DFT results

Calculations on SrCa7Ni4 (P1) with DFT (PBEsol) yield a N(E) within ~0.4 eV of E_F of 0.815 states/eV per atom and an energy of mixing ΔE_mix (reference states: Ca2Ni and Sr2Ni, both in space group C2/m) of 2.839 meV atom⁻¹.
With rev-vdW-DF2, we obtain for tetragonal Pd5Au2Cu (I4/mmm, No. 139) a N(E) within ~0.4 eV of E_F of 1.111 states/eV per atom.
Calculations on orthorhombic W3VS6Se2 (Imm2, No. 44) with HSE12s yield a N(E) within ~0.4 eV of E_F of 0.216 states/eV per atom.
With hybrid DFT (HSE06), we obtain for orthorhombic IrBi3O7 (Cmcm, No. 63) a N(E) within ~0.4 eV of E_F of 0.235 states/eV per atom.
With DFT (PBEsol), we obtain for Au3Cu4InSn8 (P3m1) a N(E) within ~0.4 eV of E_F of 0.403 states/eV per atom.
Calculations on a neutral lanthanum monovacancy (V_{La}) (next to 3 Pd) in tetragonal La8PtPd5 (I-4, No. 82) (calculated in a cell of 28 atoms) with optB88-vdW yield a N(E) within ~0.4 eV of E_F of 0.893 states/eV per atom.
Calculations on a neutral vanadium-on-sulfur antisite (site 6 of 6) in trigonal Mo3VS6Se2 (P3m1, No. 156) (calculated in a cell of 36 atoms) with rVV10 yield a N(E) within ~0.4 eV of E_F of 0.348 states/eV per atom, a spin polarization near the Fermi level of -8.27 %, a total magnetic moment per cell of 6.208 μ_B and a largest on-site spin moment of 2.526 μ_B.
Calculations on a substitutional zinc impurity at the molybdenum site (Zn_{Mo}) in rhombohedral molybdenum diboride (on 1 of 8 sublattice sites) with BEEF-vdW yield a N(E) within ~0.4 eV of E_F of 0.251 states/eV per atom.
With DFT (PBEsol), we obtain for a neutral rhodium monovacancy (V_{Rh}) (next to 3 Cu, 6 Rh and 5 Ti) in trigonal Ti2Rh3Cu (P-3m1, No. 164) (calculated in a cell of 36 atoms) a N(E) within ~0.4 eV of E_F of 0.481 states/eV per atom.
With DFT-LDA, we obtain for a substitutional manganese impurity at the vanadium site (Mn_{V}) (next to 3 Ge and 7 Si) in orthorhombic ordered VMoGe1.5Si2.5 (Amm2, No. 38) (on 1 of 6 sublattice sites) a N(E) within ~0.4 eV of E_F of 0.346 states/eV per atom.
Calculations on hexagonal ZrIr3B4 (P6_3/m, No. 176) with DFT (r2SCAN) yield a N(E) within ~0.4 eV of E_F of 0.259 states/eV per atom.
Calculations on Sr4Ir2NiPtGa8 (Cm) with rVV10 yield a N(E) within ~0.4 eV of E_F of 0.498 states/eV per atom.
Calculations on a substitutional lead impurity at the indium site (Pb_{In}) in tetragonal La2InGe2 (P4/mbm, No. 127) (on 1 of 6 sublattice sites) with N12 yield a N(E) within ~0.4 eV of E_F of 0.529 states/eV per atom.
Calculations on neutral hydrogen in an interstitial position (H_{i}) in trigonal Sc3Au2CuZn3 (P31m, No. 157) (calculated in a cell of 27 atoms) with hybrid DFT (HSE06) yield a N(E) within ~0.4 eV of E_F of 0.478 states/eV per atom.
With hybrid DFT (HSE06), we obtain for a neutral zinc-on-aluminum antisite (Zn_{Al}) in monoclinic CaZnAl (C2/m, No. 12) (calculated in a cell of 36 atoms) a N(E) within ~0.4 eV of E_F of 0.384 states/eV per atom.
With hybrid DFT (HSE06), we obtain for a substitutional molybdenum impurity at the scandium site (Mo_{Sc}) in rhombohedral Sc2SbSe (R-3m, No. 166) (on 1 of 14 sublattice sites) a N(E) within ~0.4 eV of E_F of 0.329 states/eV per atom.
Calculations on a neutral palladium monovacancy (V_{Pd}) (8-fold site) in tetragonal Sc2ZrPd3 (P4/mmm, No. 123) (calculated in a cell of 24 atoms) with r2SCAN+D3(BJ) yield a N(E) within ~0.4 eV of E_F of 0.904 states/eV per atom.
Calculations on W substituting for Ta in TaMo3 (P4/nmm) (1 in 8) with r2SCAN+SOC yield a N(E) within ~0.4 eV of E_F of 0.455 states/eV per atom.
Calculations on hcp copper with DFT (r2SCAN) yield a N(E) within ~0.4 eV of E_F of 0.331 states/eV per atom.
With r2SCAN+SOC, we obtain for a substitutional cadmium impurity at the indium site (Cd_{In}) in trigonal AgZnIn (P3m1, No. 156) (on 1 of 9 sublattice sites) (remark: doubtful) a N(E) within ~0.4 eV of E_F of 0.284 states/eV per atom.
Calculations on orthorhombic La3Pt4Ge2Si2 (Immm, No. 71) with DFT (r2SCAN) yield a N(E) within ~0.4 eV of E_F of 0.598 states/eV per atom.
Calculations on P substituting for O in CuO (P42/mmc) (12.5% P) with MS-B86bl yield a N(E) within ~0.4 eV of E_F of 0.462 states/eV per atom.
Calculations on a substitutional manganese impurity at the scandium site (Mn_{Sc}) in cubic ScCuZnAl (F-43m, No. 216) (on 1 of 8 sublattice sites) with hybrid DFT (HSE06) yield a N(E) within ~0.4 eV of E_F of 0.233 states/eV per atom, a spin polarization near the Fermi level of -0.10 %, a total magnetic moment per cell of 4.643 μ_B and a largest on-site spin moment of 4.172 μ_B.
Calculations on a substitutional cadmium impurity at the silver site (Cd_{Ag}) (11-fold site) in hexagonal YAg6Al4 (P-6m2, No. 187) (on 1 of 18 sublattice sites) with DFT (r2SCAN) yield a N(E) within ~0.4 eV of E_F of 0.290 states/eV per atom.
With DFT (PBEsol), we obtain for P substituting for C in TaMo3C2N2 (P-6m2) (1 in 8) a N(E) within ~0.4 eV of E_F of 0.265 states/eV per atom.
With MVS, we obtain for a neutral Sn-on-Pt antisite (next to 3 Pt and 3 Sn) in Ba2Pt4InSn (P-3m1) (32-atom cell) a N(E) within ~0.4 eV of E_F of 0.425 states/eV per atom.
Calculations on a substitutional sulfur impurity at the nitrogen site (S_{N}) (next to 3 Mo and 3 V) in hexagonal TiVMo2N4 (P-6m2, No. 187) (on 1 of 16 sublattice sites) with DFT (PBEsol) yield a N(E) within ~0.4 eV of E_F of 0.412 states/eV per atom.
With hybrid DFT (HSE06), we obtain for Lu substituting for Y (7-fold site) in Y4Ir2Pd (R-3m) (1 in 16) a N(E) within ~0.4 eV of E_F of 0.418 states/eV per atom.
With AM05, we obtain for a neutral copper monovacancy (V_{Cu}) (site 2 of 3) in orthorhombic NiCu5Al6 (Cmmm, No. 65) (calculated in a cell of 36 atoms) a N(E) within ~0.4 eV of E_F of 0.231 states/eV per atom.
With MS-B86bl, we obtain for a substitutional antimony impurity at the calcium site (Sb_{Ca}) in orthorhombic CaTi2O4 (Cmcm, No. 63) (on 1 of 6 sublattice sites) a N(E) within ~0.4 eV of E_F of 0.411 states/eV per atom.
With DFT (r2SCAN), we obtain for a neutral Zr vacancy in Mg3Hf3Zr (P63/m) (28-atom cell) a N(E) within ~0.4 eV of E_F of 0.828 states/eV per atom.
With hybrid DFT (HSE06), we obtain for a substitutional tellurium impurity at the selenium site (Te_{Se}) (3-fold site) in rhombohedral LaZr4Se8 (R-3m, No. 166) (on 1 of 16 sublattice sites) a N(E) within ~0.4 eV of E_F of 0.329 states/eV per atom.